DFT results

gaseous AlCl3(thf)⁺, doublet, cation of: trichloro(tetrahydrofuran)aluminium
functional: ωB97X-D3(BJ)
Hirshfeld atomic charge of Al: 0.51 e
lowest Cl Hirshfeld atomic charge: -0.13 e
most positive Hirshfeld charge on a single Cl atom: 0.07 e
Hirshfeld charge on the tetrahydrofuran ligand: 0.49 e
Al Hirshfeld spin population: 0.01
least positive Hirshfeld spin population of any chlorine atom: 0.00

gaseous AlH3(C2H4)⁺, doublet, rearranged, cation of: (ethylene)trihydridoaluminium
functional: ωB97X-D3(BJ)
Hirshfeld atomic charge of Al: 0.69 e
Al Hirshfeld spin population: 0.75